{"compound": "Cu2NiO2", "space_group": "C2/c", "method": "r2SCAN meta-GGA", "magnetic moment [Bohr magnetons per atom]": 0.00}
{"compound": "CaMgZn", "space_group": "P-62m", "method": "r2SCAN meta-GGA", "Ca 3d partial density of states at the Fermi level per eV per Ca atom": 0.91, "Zn 3d partial density of states at the Fermi level per eV per Zn atom": 0.005}
{"compound": "RhPtZn2", "space_group": "Fm-3m", "method": "r2SCAN meta-GGA", "nearest-neighbour Pt–Zn distance [angstrom]": 2.61, "nearest-neighbour Rh–Zn distance [angstrom]": 2.61}
{"compound": "Ba2Ni2Ge", "space_group": "R-3m", "method": "r2SCAN+rVV10", "heat of formation [eV atom⁻¹]": -0.30}